Calculated properties

a mean-field microkinetic model on rev-vdW-DF2 (worse than guessing on published processes) predicts that the thermal ALD cycle Nb(CH3)3Cl2 → purge → Si3H8 → purge for NbSi2 on the Si-terminated (10-12) surface of NbSi2 (doses: 10 Pa for 2 s then 100 Pa for 10 s, with 5 s purges) (remark: this model missed its lab check; the model has no sink for the precursor's carbon, so any that stays limits growth; some by-products' volatility is assumed; saturation is unsure, as dense layers rebuild the surface; no growth of NbSi2, with solid SiC favoured; that may be false, as this functional puts deposition too far uphill; not yet steady) has a net Nb growth per cycle at 100 °C of 0.014 atoms/nm² and a net Si growth per cycle at 100 °C of 0.028 atoms/nm².